Calculated properties

RPBE//r²SCAN+rVV10 gives the reaction N-H* + N-Si(SiCl3)Cl2* → (N)2Si(SiCl3)Cl* + HCl (later ligand exchange; following N-H* + Si2Cl6 → N-Si(SiCl3)Cl2* + HCl; the grafted Si is bonded to one NH of the surface; SiCl3 = trichlorosilyl) on β-Si3N4(0001), surface coverage 6.0 NH2 nm⁻² and 6.0 NH nm⁻² (1.50 nm² cell) (remark: r2SCAN+rVV10 missed its lab check on barriers; may be largely strain; the saddle may be that of another motion) an Ea, largest rise from a local minimum to a saddle point of 1.55 eV.

DD-PBE0 on HSE06 geometries predicts that a zinc–hydrogen defect pair (Zn(Al)–H(i)) in AlN (charge -1, spin 1/2, about Cs symmetry, nucleus: Al with 4 N at 1.88 to 1.91 Å and 1 H at 1.96 Å, 1.96 Å from the atom with the most spin, mean of 2 alike) (remark: this charge is never the stable one) has an aluminum-27 nuclear quadrupole coupling eQV_zz/h of -1.95 MHz and a Voronoi spin population of the atom of 0.004 electrons.

r2SCAN meta-GGA predicts that a Ga atom (bonded to 4 O; 3.74 Å from the defect) at an O vacancy with one H 4.1 Å away (charge -1; as H on metal; the missing O was bonded to 2 Ga and 1 Zn; the metals nearest to the vacant site are Zn at 1.3 Å, Ga at 1.4 Å, Ga at 2.5 Å, Ga at 3.3 Å and Ga at 3.7 Å) in Ga-Zn-O in the amorphous phase (Ga:Zn at. ratio 2:1) (remark: not checked against measurements; a learned potential made the glass; metals trap two of the electrons; includes a lasting rearrangement of the glass; without the cell's charged background, about 0.2 eV higher per unit of positive charge; with the core hole its sign may differ) has a Ga 1s binding energy shift in the initial-state approximation, relative to the Ga mean in the pristine film of -0.07 eV and an initial-state Ga 1s core-level binding energy shift relative to the same atom in the defect-free structure of 0.13 eV.

r²SCAN-D4//ωB97X-D3(BJ) predicts that the gas-phase ion-pair formation e⁻ + Mg(EtCp)(OH) → Mg(OH)⁺ + EtCp⁻ + e⁻ (remark: not checked against measurements) has a thermodynamic threshold (T = 0 K) of 9.16 eV.

ωB97M-V//r²SCAN+rVV10 predicts that the reaction CH3* + H* → CH4(g) (recombinative desorption) at the two atoms of one dimer (C-CH3 and C-H) on otherwise H-covered diamond(001)-2×1 (1.01 nm² cell) (remark: r2SCAN+rVV10 missed its lab check on barriers; a higher saddle may lie on the way; the saddle covers only part of the step) has an activation energy Ea of 4.53 eV and a backward barrier from the adsorbed products of 1.52 eV.

r²SCAN ΔSCF on HSE06 geometries predicts that an O atom (bonded to 1 Si at 1.62 Å and 1 Hf at 1.98 Å with an angle of 130°; 2.4 Å from the defect's centre; 1.5 Å into the amorphous SiO2 from the interface) at interstitial H (charge -1; 1.5 Å into the amorphous SiO2 from the interface) in a stack of all-amorphous HfO2-on-SiO2 stack (remark: atoms' shifts narrowly missed their lab check; one small model of the interface) has an O 1s BE shift vs. the same atom without the defect of -2.49 eV.

HSE06 hybrid DFT gives Ti on Si's site next to interstitial C in 4H-SiC (space group P63mc) (4H polytype, charge +1, spin 1/2, on the quasi-cubic site of Si, about Cs symmetry, nucleus: Si with 4 C at 1.84 to 1.89 Å, 3.26 Å from the atom with the most spin, mean of 2 alike) (remark: this charge is never the stable one) a Voronoi spin population of the atom of 0.003 electrons, a site-projected net spin of s character (PAW sphere) of 0.001 electrons and a net p-electron spin within the atom's projector augmented-wave sphere of 0.001 electrons.

HISS + one-dimensional multiphonon theory with HSE06 coupling gives Rh on Mg's site in MgO (space group Fm-3m) (net spin 1 μB at charge 0 and 2 μB at charge -1) (remark: the carrier changes its orbital on the way; depends on where the coupling is taken; such values missed their lab check badly, and real capture can be far faster) an electron capture cross section by direct multiphonon emission at room temperature for the defect in charge state 0 of 1.8e-19 cm².

DFT-LDA predicts that Sc-doped anatase TiO2 with 2 Sc on the Ti sublattice and 2 H at interstitial sites per 8 f.u. (lowest arrangement found, stress-free, space group P-1, the ideal anatase cell's axes a ≤ b) (remark: the same calculation in r2SCAN+rVV10 missed its lab check) has a soft-mode fraction of the ionic dielectric tensor component ε_ion,cc of 0.29.

HSE06 hybrid DFT predicts that a titanium–hydrogen defect pair (Ti(Hf)–H(i)) in ordered Hf0.5Zr0.5O2 (space group No. 7) (polar orthorhombic phase, Hf and Zr in alternate (001) planes, charge -2, spin 1/2, about C1 symmetry, nucleus: H with 1 Zr at 1.96 Å, 1 Hf at 1.98 Å and 2 O at 2.13 to 2.15 Å, part of the defect, 2.59 Å from the atom with the most spin) has a ¹H isotropic hyperfine coupling constant of -1.63 MHz, a ¹H dipolar hyperfine coupling T (A∥ = a_iso + 2T) of 4.91 MHz and a Voronoi spin population of the atom of 0.007 electrons.

harmonic transition-state theory on RPBE//rev-vdW-DF2 predicts that CH3C(CH3)NH* dissociation to CH3C(CH2)NH* + H* on the HfN(100) surface exposing both Hf and N (remark: the barrier may be far too high, as the path may not begin at the reactant's lowest pose) has a base-10 logarithm of the forward reaction rate constant in s⁻¹ at 200 °C of 5.5, a base-10 logarithm of the forward reaction rate constant in s⁻¹ at 300 °C of 7.0, a base-10 logarithm of the forward reaction rate constant in s⁻¹ at 400 °C of 8.0, a log10 of the site-normalized backward rate constant in s⁻¹ at unit coverages, 300 °C of 0.9 and a log10 of the reactive sticking coefficient at 300 °C of -3.6.

harmonic transition-state theory on rev-vdW-DF2 gives the reaction Ni(CH2CHCH2)(Cp)* → Ni(cyclo[CCHCHCHCH])(CH2CHCH2)* + H* on Ni/Si-terminated NiSi(111) precovered with 3.5 CH3 per nm² (1.16 nm² cell) (remark: this method missed its lab check on clean surfaces' barriers; the layer rearranges into a higher form than its reference, and a lower one may exist; the barrier may be far too high, as the path may not begin at the reactant's lowest pose; may be too fast, as any rise to the separated fragments isn't counted) a base-10 logarithm of the forward reaction rate constant in s⁻¹ at 200 °C of 2.2, a base-10 logarithm of the forward reaction rate constant in s⁻¹ at 300 °C of 4.1 and a base-10 logarithm of the forward reaction rate constant in s⁻¹ at 400 °C of 5.5.

HSE06 hybrid DFT gives an O vacancy with added F near the interface of amorphous ZrO2 on amorphous SiO2 (0.3 Å into the amorphous ZrO2 from interface 1) (remark: one site in one model; not checked against measurements) a fluorine binding energy (positive when bound, relative to the free atom) for a charge-conserving reaction at q = +1 of 6.90 eV, a fluorine binding energy (positive when bound, relative to the free atom) for a charge-conserving reaction at q = 0 of 4.74 eV and an energy gain on capture of a free F atom (positive if bound), Fermi level at the a-ZrO2 conduction band minimum of 5.01 eV.

r²SCAN-D4/SMD//B3LYP-D4 gives the aqueous cleavage of the Si-Si bond of Si(SiH3)F2-SiH3 (a cluster model of silicon) by water (no further explicit waters, etchant at 1 mol/L, direct path with no adduct) (remark: this method missed its lab check; the change with temperature is unreliable) a log10 of the Eyring rate constant per bond (s⁻¹) in pure water at 80 °C of -7.4 and a log10 of the Eyring rate constant per bond (s⁻¹) in pure water at 160 °C of -4.5.

RPBE//rev-vdW-DF2 predicts that the reaction SiH(CH3)3* → Si(CH3)3* + H* on Ir(111) precovered with 3.1 acac per nm² (1.61 nm² cell, acac: acetylacetonate) (remark: the layer has a lower arrangement that the search missed; the barrier may be too high, as the path starts above the reactants' lowest state; the layer rearranges into a higher form than its reference, and a lower one may exist; the search may have missed a lower arrangement of the layer; the clean surface's value is doubtful; the clean surface's cell may differ in width) has an ETS(covered) − ETS(clean), both relative to the gas phase of 3.00 eV.

r²SCAN ΔSCF on r²SCAN+rVV10 geometries predicts that a surface Hf atom (bonded to 5 O, and to Cl of the adsorbate; 0.9 Å below the adsorbate-free surface's top heavy atom) beside intact adsorbed Si2Cl6 on bare monoclinic HfO2(001) (coverage 0.95 per nm²) (remark: its lab check passed, but had no case like this; the surface is metastable, as it has a lower form; its calibration, in a metal, may not carry over; at best metastable, as a reacted form is lower; less sure for a transition metal in a compound) has a Hf 4f7/2 binding energy (referenced to the vacuum level of the adsorbate-free surface, calibrated to one measured line) of 22.27 eV.

rev-vdW-DF2 gives the reaction Ru(hfac)2(CO)2* → Ru(hfac)(CO)2* + hfac* on Ru(0001) precovered with 15.7 Zn per nm² (1.59 nm² cell, hfac: hexafluoroacetylacetonate) (remark: this method missed its lab check on clean surfaces' barriers; the clean surface was searched harder than the layer; DFT didn't follow the whole path; it binds differently on the clean surface; the clean surface's value is doubtful) an ETS(covered) − ETS(clean), both relative to the gas phase of 2.95 eV.

RPBE at r²SCAN's lattice predicts that a magnesium–silicon defect pair (Mg(Zr)–Si(Zr)) in baddeleyite (ZrO2) (charge -2, C1 symmetry, local vibrational mode: the highest of 3) (remark: its lab check passed, but had no case like this; the structure may be metastable in r2SCAN) has a vibrational frequency in the harmonic approximation of 885 cm-1.

r²SCAN ΔSCF on r²SCAN+rVV10 geometries predicts that a C atom (bonded to H and 2 C, and to Mo of the surface; one of 2 alike) of intact adsorbed CpH on adsorbate-free Mo(110) (coverage 0.89 per nm²) (remark: its lab check passed, but had no case like this) has a C 1s core-level binding energy relative to EF (calibrated against one experimental peak) of 284.44 eV.

HSE06 on r²SCAN geometries predicts that an In atom (bonded to 5 O; 3.56 Å from the defect) at an O vacancy holding one H (charge -1; as H on metal; the missing O was bonded to 2 In and 2 Zn; nearest metals Zn at 1.8 Å, In at 1.8 Å, Zn at 2.3 Å, In at 2.3 Å and Zn at 3.3 Å) in In-Zn-O in the amorphous phase (In:Zn at. ratio 2:1) (remark: such values missed their lab check, which had only other elements; a learned potential made the glass; the structure isn't a minimum in HSE06; it may ionize in a larger cell; metals trap two of the electrons, and in HSE06 such forms are almost never as stable as charge +1) has a ¹¹⁵In C_Q of 222 MHz.

DD-PBE0 on r²SCAN geometries gives an extra Ni atom in amorphous MgAl2O4 (mean over cells' lowest sites) (remark: not checked against measurements; a learned potential made the glass; an electronic state is unsure) an ε(0/+) − Ev of 5.62 eV and an ε(-/0) − Ev of 5.67 eV.

r²SCAN+rVV10 predicts that the reaction Si2H6 → SiH3* + SiH3* (dissociative adsorption) on adsorbate-free Cu(111) (0.88 nm² cell) (remark: not checked against measurements) has an adsorption energy prior to reaction, negative for binding of -1.50 eV, a reaction energy ΔE, separated reactants → product of -1.45 eV and a best-site reaction energy, separated reactants to product (best of the sites found) of -1.70 eV.

optB86b-vdW on r²SCAN geometries predicts that dissolved Ag in TiSi (space group No. 62) (rich limits set by the pure elements or spontaneous vacancies, ignoring other compounds) (remark: the same calculation in r2SCAN missed its lab check; this route is in doubt) has an equilibrium activation energy for diffusion by the Si vacancy mechanism, relative to its most stable site (Ti-rich limit) of 4.05 eV and a Si-rich equilibrium activation enthalpy of diffusion via V_Si, with its most stable site as the zero of energy of 6.24 eV.

RPBE ΔSCF on r²SCAN+rVV10 geometries gives a C atom (bonded to 3 C, and to W of the surface) of intact adsorbed Pt(MeCp)Me3 on adsorbate-free W(110) (coverage 0.88 per nm²) (remark: not checked against measurements; partly dissociated, with a bond stretched by over 18%; at best metastable, as a reacted form is lower) a core-level C 1s binding-energy shift (relative to C bonded to 3 C and Pt in gaseous Pt(MeCp)Me3, after adding the adsorbate-free surface's work function) of -1.16 eV.